Calculated properties

DFT (PBEsol) run on In3N2P (P3m1, No. 156), neutral vacancy on the N sublattice (V_N) (site 2 of 4), 36-atom cell, μ_i = μ_i(pure element) finished: formation energy = 0.78 eV
HSE06 hybrid DFT run on Mg4MnPd5(110) surface (P4/mmm, No. 123), 6.4 Å thick film (remark: not the ground state) finished: spin polarisation near the Fermi level = -4.10 %, largest spin moment on one atom = 4.548 μB
HSE06 hybrid DFT run on Cs2AgPbBrCl5 (I4, No. 79) finished: density of states within about 0.4 eV of the Fermi level = 0.129 states/eV per atom, energy of mixing from Cs2AgPbCl6 and Cs2AgPbBr6 in the I4/m structure = 2.503 meV/atom
r2SCAN-L run on WCoNi2(100) surface (I4/mmm, No. 139), 5.2 Å thick film finished: theoretical band gap = 0.00 eV
HSE06 hybrid DFT run on ordered Ga0.75Al0.25N(11-20) surface (R3m, No. 160), 7.9 Å thick film finished: theoretical band gap = 2.91 eV [experiment: Ga0.75Al0.25N (alloy, amorphous): optical gap = 4.1 eV (film, from transmission cutoff near 300 nm, UV-visible transmission)]
HSE06 hybrid DFT run on CeTeCl (P4/nmm, No. 129) finished: largest spin moment on one atom = 0.986 μB
DFT (PBEsol) run on La3Ni2Ge2 (Immm, No. 71) finished: lowest optical phonon at the zone centre (negative if imaginary) = 36.74 cm⁻¹
r2SCAN meta-GGA run on MgY2Sc, (110) film, about 7 Å thick finished: density of states within about 0.2 eV of the Fermi level = 1.844 states/eV per atom
r2SCAN meta-GGA run on Rh5Sn(010) surface (Cmmm, No. 65), 17.4 Å thick film finished: mean distance to the nearest neighbour = 2.694 Å, distance between the film's outermost nuclei = 15.39 Å, shortest distance between two atoms = 2.662 Å
r2SCAN+SOC run on ScAu2Si(110) surface (Cmcm, No. 63), 11.1 Å thick film (remark: doubtful: it includes the strain energy of another functional's geometry) finished: surface energy = 1.49 J/m2
r2SCAN+D3(BJ) run on TaW3S2Se6 (P3m1), As substituting for S (site 2 of 2), 1 in 6 finished: lattice constant a = 3.316 Å, lattice constant c = 25.57 Å, mean distance from the doped site to its 3 nearest neighbours = 2.535 Å, change in volume per atom = 0.292 %
r2SCAN meta-GGA run on Li3Ag2O4 (C2/m, No. 12) finished: density of states within about 0.4 eV of the Fermi level = 0.440 states/eV per atom
DFT-LDA run on CaFeIrP2 (I-4m2, No. 119) finished: density of states within about 0.4 eV of the Fermi level = 0.484 states/eV per atom
r2SCAN meta-GGA run on SnCdSe2 (P4/mmm, No. 123), Sb substituting for Cd (Sb_Cd), 1 out of 8 finished: lattice constant a = 4.155 Å, lattice constant c = 5.874 Å, mean distance from the doped site to its 6 nearest neighbours = 2.938 Å, change in volume per atom = 1.312 %
r2SCAN meta-GGA run on α-strontium metasilicate (C2/c, No. 15), Sb substituting for Si (Sb_Si) (site 2 of 2), 1 out of 6 finished: net spin moment of the cell = 1 μB, largest spin moment on one atom = 0.284 μB
HSE06 hybrid DFT run on Mg2IrInO6 (R3, No. 146), neutral vacancy on the Mg sublattice (V_Mg) (site 2 of 2), cell size N_atoms = 40 (remark: not the ground state; doubtful: the result may have an error that comes from the set-up or the analysis) finished: theoretical widest gap near the Fermi level = 0.398 eV
HSE06 hybrid DFT run on Pt5Cu7 (C2/m, No. 12) finished: density of states within about 0.4 eV of the Fermi level = 0.352 states/eV per atom
PBEsol+DMFT run on NbMoN2 (Pmma, No. 51), neutral N self-interstitial (N_i), cell size N_atoms = 32 finished: largest lasting moment of a d shell in the paramagnet = 0.120 μB, largest instantaneous moment of a d shell = 1.675 μB
r2SCAN+D4 run on BaBePH (P3m1), (11-20) surface, 13.9 Å film finished: electron affinity = 2.05 eV
HSE06 hybrid DFT run on KAuC2 (P4/mmm, No. 123) finished: theoretical band gap = 2.61 eV
r2SCAN+rVV10 run on AgAlTe2 (I-42d), Bi substituting for Al, 1 in 8 finished: substitution energy = 1.78 eV
HSE06 hybrid DFT run on SrAu2SiSe4(010) surface (I222, No. 23), 11.6 Å thick film finished: mean distance to the nearest neighbour = 2.437 Å, distance between the film's outermost nuclei = 10.74 Å, shortest distance between two atoms = 2.293 Å
WC run on BaAuGa2(001) surface (Cmcm, No. 63), 3.6 Å thick film finished: theoretical band gap = 0.00 eV
r2SCAN meta-GGA run on TiCoGe (Cmc2_1, No. 36) finished: volume = 13.8 Å³/atom